{"formula": "MnB4", "sg": "#58", "case": "+3% isotropic strain within the (100) plane", "xc": "DFT-PBEsol", "distance from boron to the furthest atom in its first coordination sphere [Å]": 2.170, "lattice strain Δd/d0 of the (100) planes [%]": -1.193}
{"formula": "Y2SbTe", "sg": "#227", "xc": "OFR2", "remark": "doubtful: it includes the strain energy of another functional's geometry", "energy relative to the R-3m ordering [meV/atom]": -0.114}
{"formula": "Mg5PrY2", "sg": "I4/mmm", "xc": "SevenNet-0 (machine-learned potential)", "modulus of rigidity (Hill average) [GPa]": 15.77, "polycrystalline Young's modulus (Hill) [GPa]": 41.93, "C11 [GPa]": 66.53, "C12 [GPa]": 23.05, "C13 [GPa]": 34.19, "C33 [GPa]": 52.00}
{"formula": "TiNiSi2", "sg": "#31", "xc": "SevenNet-0 (machine-learned potential)", "volume [Å^3/atom]": 13.0}
{"formula": "NaAlTe2", "sg": "I-42d", "xc": "DFT-r2SCAN", "average electron effective mass [m0]": 0.23}
{"formula": "Zr3TeSeS4", "case": "ultrathin sheet", "xc": "DFT (LDA)", "ionization energy [eV]": 5.86}
{"formula": "PtPdNi2SiGe3", "sg": "Pm", "case": "-2.4% uniaxial strain along [001]", "xc": "DFT-r2SCAN", "distance from germanium to the furthest atom in its first coordination sphere [Å]": 2.789, "average lateral strain [%]": 0.816}
{"formula": "InGa3P2Sb2", "sg": "Cmm2", "case": "-1.5% uniaxial strain along [100]", "xc": "B3PW91", "computed bandgap [eV]": 0.76}